DFT results

2H-molybdenum disulfide (space group P63/mmc, No. 194), Bi_S, +3.6% biaxial strain in the (0001) plane, 1/16 doping; PET-OMat-S+D3(BJ) (machine-learned potential); substitution energy: 1.90 eV
In3Al2GaP3As3 (space group Cm, No. 8), (010)-oriented surface, slab thickness = 6.1 Å; PBE0@PBE; electron affinity: 4.23 eV